- amorphous In-Zn-O with In:Zn = 2:1, O atom (bonded to 3 In and 1 Zn; 3.64 Å from the defect) at interstitial H (charge -1; as a hydroxyl; nearest metals Zn at 2.6 Å, In at 2.7 Å, In at 2.8 Å, Zn at 2.9 Å and In at 3.1 Å): LAK on r²SCAN geometries (remark: such values missed their lab check; a learned potential made the glass; it may ionize in a larger cell; metals trap two of the electrons, and in HSE06 such forms are almost never as stable as charge +1; the sign means little, as η is near 1) nuclear quadrupole coupling constant C_Q of ¹⁷O -2.17 MHz
- Cu on W's site in free-standing monolayer 2H-WSe2: rev-vdW-DF2 lowest-energy charge state for a mid-gap Fermi level 0.00 e
- aqueous cleavage of the Si-H bond of Si(SiH3)(PH2)(OH)-H (a cluster model of silicon with phosphorus) by HF2⁻, 3 added explicit waters, c(etchant) = 1 mol/L, along the associative path: ωB97M-V/SMD//B3LYP-D4 (remark: this method missed its lab check) gas-phase electronic term ΔE‡_gas of the Gibbs energy of activation at 25 °C -70.5 kJ mol⁻¹, continuum solvation component of the Gibbs free energy barrier at 25 °C 72.3 kJ mol⁻¹, zero-point energy contribution to the Gibbs free energy of activation at 25 °C 3.3 kJ mol⁻¹, thermal enthalpy contribution to the Gibbs free energy of activation at 25 °C -0.3 kJ mol⁻¹, ΔG‡ − ΔH‡ at 25 °C (entropic term, −TΔS‡) 52.2 kJ mol⁻¹
- ZrCl4 on the bare (110) surface of rutile TiO2, coverage 0.87 per nm², reacted: split into ZrCl3 (on O and Ti) and Cl (on Ti), 1 Zr-Cl bond opened: RPBE-D3//r²SCAN+rVV10 (remark: not checked against measurements; depends on the slab's thickness; other products may be lower) E_ads for reactive adsorption from the gas phase (negative if exothermic) -2.32 eV
- gaseous Ge(O)Me2, name: dimethyloxogermanium: binary-encounter-Bethe (BEB) theory on Hartree-Fock orbitals with an ωB97M-V threshold (remark: not checked against measurements) total electron-impact ionization cross section at 10 eV 0.109 Å², total electron-impact ionization cross section at 12 eV 0.445 Å², total electron-impact ionization cross section at 15 eV 1.33 Å², total electron-impact ionization cross section at 20 eV 3.51 Å², total electron-impact ionization cross section at 30 eV 6.88 Å², total electron-impact ionization cross section at 50 eV 9.76 Å²
- amorphous SiO2 with 1.4 × 10¹⁴ free OH groups/cm², etch step (*O)3Si(OH) + HF(g) + NH3(g) → (*O)3SiF + H2O(g) + NH3(g) (HF replacing OH, with NH3 as the proton's relay), scission of the 1.62 Å bond at the Si with starting Si-O bonds of 1.62, 1.64, 1.64 and 1.66 Å, in-plane cell area 1.45 nm²: r²SCAN+rVV10 (remark: one patch of a glass that a learned potential made; one site of one small amorphous model; other bonds change too; the surface is metastable, as it has a lower form) vacuum-aligned highest occupied level of the product slab, free of gaseous products -8.05 eV, lowest unoccupied energy level of the slab relative to vacuum after the reaction step and removal of any gaseous product -2.21 eV, Δμ_⊥ per cell (outward positive, post-step minus pre-step surface, any gas product gone) -0.01 e Å
- reduced-density amorphous InGaZnO4 (ρ = 4.75 g cm⁻³), O atom (bonded to 2 In, 1 Ga and 1 Zn; 2.67 Å from the defect) at an O vacancy holding one H (charge +1; as H on metal; the missing O was bonded to 2 Ga and 1 Zn; nearest metals Zn at 2.0 Å, Ga at 2.5 Å, Ga at 3.3 Å, In at 3.6 Å and In at 3.7 Å): HSE06 on r²SCAN geometries (remark: such values missed their lab check; a learned potential made the glass; includes a lasting rearrangement of the glass) nuclear quadrupole coupling constant C_Q of ¹⁷O -3.24 MHz
- gaseous V(OMe)2, name: dimethoxovanadium: binary-encounter-Bethe (BEB) theory on Hartree-Fock orbitals with an ωB97M-V threshold (remark: not checked against measurements; Hartree-Fock's electronic state may differ from DFT's) total electron-impact ionization cross section at 50 eV 11.1 Å², total electron-impact ionization cross section at 70 eV 12.1 Å², total electron-impact ionization cross section at 100 eV 12.2 Å², total electron-impact ionization cross section at 200 eV 10.2 Å², total electron-impact ionization cross section at 500 eV 6.29 Å², total electron-impact ionization cross section at 1000 eV 3.89 Å²
- wurtzite GaN with Lu on 16.7% of the cation sites, stress-free, one quasi-random Ga40Lu8N48 cell: r²SCAN+rVV10 (remark: this method missed its lab check) optical dielectric constant normal to the c-axis 5.64, ion-clamped dielectric constant parallel to c 5.78
- a-SiCN:H (39 at.% H, Si36N22C28H54), one CO molecule: rev-vdW-DF2 on r²SCAN+rVV10 geometries (remark: not checked against measurements; the glass is a bond-switching model; for the intact gas, which may also react with the glass) insertion energy at the most favorable site (from the gas phase, negative when bound, median across 5 cells) -0.29 eV
- product complex of the gas-phase silylation Ta((CH3)3CN)(N(CH3)2)3 + SiH4 → Ta((CH3)3CN)(N(CH3)2)2(SiH3) + HN(CH3)2, total electron spin 0: PBE0-D3(BJ)//ωB97X-D3(BJ) (remark: not checked against measurements) enthalpy relative to the separated reactants at 298 K 4.1 kJ mol⁻¹
- H-precovered 4H-SiC(000-1) surface with bilayer steps, bare only where the reaction needs open sites, reaction NH3(g) → NH2* + H* (dissociative adsorption) at two neighbouring atoms of a step's edge (bare Si and bare Si), cell cross-section 2.62 nm² parallel to the surface: r²SCAN+rVV10 new N-Si bond length in the product 1.72 Å, new H-Si bond length in the product 1.50 Å
- reaction of adsorbed MoBr with adsorbed H to give adsorbed Mo and adsorbed HBr on the (321) surface of molybdenum: optB88-vdW//rev-vdW-DF2 (remark: this method puts whole depositions too far uphill) reaction energy E_rxn, non-interacting separate adsorbates 2.73 eV
- dipolar dissociation (DD) channel e⁻ + Rh(O)H → H⁻ + [RhO]⁺ + e⁻ (gas phase): ωB97M-V//ωB97X-D3(BJ) (remark: not checked against measurements) thermochemical threshold E_th(0 K) 10.29 eV
- amorphous mixed oxide of indium, gallium and zinc in the atomic proportions 3:1:2, In atom (bonded to 5 O; 3.45 Å from the defect) at interstitial H (charge -1; as H on metal; nearest metals In at 1.7 Å, Ga at 2.9 Å, In at 3.0 Å, In at 3.4 Å and In at 3.4 Å): r²SCAN (remark: such values missed their lab check, which had only other elements; a learned potential made the glass; usually not the lowest form at this charge) QCC C_Q for In-115 -140 MHz, quadrupolar asymmetry parameter η_Q 0.40
- single tantalum adatom on suspended monolayer TiS2 (1T polytype) without defects: rev-vdW-DF2 on r²SCAN+rVV10 geometries (remark: the same calculation in r2SCAN+rVV10 missed its lab check) energy at the penetration transition state, referenced to the free atom -5.96 eV
- gaseous GeH2(SMe2), name: (dimethyl sulfide)dihydridogermanium: ωB97X-D3(BJ) distance from the germanium centre to a ligand hydrogen atom 1.595 Å, interatomic distance d(Ge-S) 2.425 Å, H–Ge–H interatomic angle 93 deg, H-Ge-S bond angle (min.) 86 deg, largest angle subtended at Ge by H and S 87 deg
- gas-phase dissociative ionization e⁻ + TaCl3(NMe2) → TaCl3⁺ + NMe2 + 2 e⁻: ωB97M-V//ωB97X-D3(BJ) (remark: not checked against measurements) thermochemical threshold E_th(0 K) 11.39 eV
- isolated Ru atom dissolved in borosilicate glass (B/Si = 4/15), q = +1, midgap Fermi level, mean over the most stable site in each supercell: r²SCAN (remark: not checked against measurements; the glass is a bond-switching model) incorporation energy with respect to bulk Ru 4.83 eV, solution energy relative to a free Ru atom -1.45 eV
- bare TiN(100) surface, bis(cyclopentadienyl)dihydridomolybdenum adsorbed on a full inhibitor layer of acetylacetone (enol) (bound by Hacac → C5H7O2* + ½ H2; 3.4 per nm²), less one molecule per cell,, cell footprint 1.78 nm²: r²SCAN+rVV10 minimum molecule–inhibitor H–H distance 2.26 Å, h(Mo) of the precursor above the uppermost heavy atom of the unperturbed layer 3.2 Å, net Bader charge on the adsorbed molecule 0.00 e
- Pt(111) slab with a single Ag-for-Pt substitution at 4.6 Å depth: RPBE on rescaled rev-vdW-DF2 geometries (remark: the same calculation in rev-vdW-DF2 missed its lab check on pure metals) E_sub (Ag replacing Pt, solid Ag and Pt as references) 0.16 eV
- CoAl (Pm-3m), free-standing 3.99 nm thick (110) film, 20 atomic layers: GGA-PBEsol g(E_F), electronic density of states per atom at the Fermi level 0.363 states/(eV atom)
- fluorinated m-HfO2(-111) slab with F coverage of 18.3 nm⁻², one impact of a neutral 25 eV Ar atom, target at 0 K, bombarded at normal incidence, line of incidence 1.14 Å from F (1.0 Å above the surface) and 1.30 Å from Hf (0.5 Å deep), depth zero at the highest host atom, negative on the vacuum side: r²SCAN molecular dynamics (remark: one trajectory, not a mean) potential energy change ΔV at 212.1 fs along the trajectory 9.74 eV
- P42/nmc HfO2 with 6.25 cation% Ce layered plane by plane into adjacent cation planes normal to the polar phase's c-axis, fully relaxed Hf30Ce2O64 supercell: r²SCAN+rVV10 shortest edge length of the pseudo-cubic unit cell 5.071 Å, intermediate-length cell edge in the pseudocubic setting 5.073 Å, largest of the three pseudocubic cell lengths 5.194 Å